Simulation summary

compound & symmetry & system & theory & remark & result \\
\hline
Al₂O₃ & R3̄c, #167 & corundum-type structure, in compression along [0001], other stresses relaxed & DFT (r2SCAN) & - & (V − V0)/V0 at 12% strain in compression -6.9 %; (V − V0)/V0 at 14% strain in compression -7.9 %; (V − V0)/V0 at 16% strain in compression -8.9 %; (V − V0)/V0 at 18% strain in compression -9.9 %; (V − V0)/V0 at 20% strain in compression -10.8 %; (V − V0)/V0 at 22% strain in compression -11.8 % \\
CH₂F₂ adsorbed on bare TiSi₂(001), Strukturbericht type C54 & - & coverage 0.64 per nm², intact & optB88-vdW & the thin slab distorts; the surface is metastable, as it has a lower form & shortest adsorbate–surface F–Ti distance 2.26 angstrom \\
otherwise clean GaAs(001)-c(4×4)β & - & reaction H* → H(g) (desorption of a radical) at a surface As atom, a neighbouring As bears nothing, the dimer is the middle one of its block, 1.28 nm² cell & r²SCAN+rVV10 & includes a rearrangement of the surface; the surface rearranged as it relaxed & length of the As-H bond before it breaks 1.53 Å \\
rutile TiO2 & P42/mnm & Fe on Ti's site, charge 0, spin 2, about D2h symmetry, nucleus: Ti with 6 O at 1.93 to 1.99 Å, 2.9 Å from the atom with the most spin, mean of 2 alike & r²SCAN on HSE06 geometries & not checked against measurements & quadrupole coupling constant eQV_zz/h for titanium-47 -21.8 MHz \\